First-principles data

DFT (r2SCAN) gives SrGe4O9 [P321] a m_e* of 0.39 m_0.
DFT (r2SCAN) gives orthorhombic Pr2Co2SiC [Immm] a C11 of 200 GPa, a C12 of 102 GPa, a C13 of 75.8 GPa, a C22 of 214 GPa, a C23 of 20.6 GPa and a C33 of 159 GPa.
r2SCAN+rVV10 gives CsScInTe3 [P21/m] a DOS(E_F) of 0.31 per eV per atom.
DFT (r2SCAN) predicts that orthorhombic Ca3RhAg2 [Cmmm] has an unscreened plasma frequency of 4.18 eV, a root-mean-square Fermi velocity of 6.29 ×10⁵ m/s, an interconnect figure of merit ρλ of 19.0 ×10⁻¹⁶ Ω m², an ω_p,min of 4.08 eV, a largest principal plasma frequency of 4.28 eV and a product of resistivity and electron mean free path along the most favourable axis of 17.9 ×10⁻¹⁶ Ω m².
DFT (r2SCAN) predicts that tetragonal CoRu2Al3 [P4/mmm] has a normalized volume derivative of the magnetic moment, (V/M)(dM/dV) of 6.41 and a bulk modulus of 197 GPa.
r2SCAN+rVV10 predicts that rhombohedral Y8P3Te3Se [R-3m] has an abs. cross section per particle volume (small sphere in water, 400–700 nm) of 17 μm²/μm³ and an abs. cross section per particle volume (small sphere in water, 700–1350 nm) of 14 μm²/μm³.
DFT (r2SCAN) predicts that rhombohedral Ta2Al4C5 [R-3m] has a minimum Al–C interatomic distance of 1.91 Å and a minimum Ta–C interatomic distance of 2.23 Å.
r2SCAN+rVV10 gives C18H30N8NiO10 [P-1] a m_e* of 4.20 m_0.
hybrid DFT (HSE06) predicts that tetragonal Cu2ZnF8 [P4/mcc] has a calculated band gap of 3.5 eV.
DFT (r2SCAN) gives CaAg4In4 [I4/m] a DOS(E_F) of 0.31 per eV per atom.
hybrid DFT (HSE06) gives cubic NbMnFeSi [F-43m] a calculated minimum direct energy gap of 1.28 eV, a calculated energy gap including spin-orbit interaction of 0.91 eV and a calculated minimum direct band gap with spin-orbit coupling of 1.20 eV.
r2SCAN+rVV10 gives monoclinic C5H5Br3GaN [P2_1/c] a magnitude of the Ga quadrupole coupling constant of 3.00 MHz and a position of the highest-frequency peak in the gallium NQR spectrum of 1.53 MHz.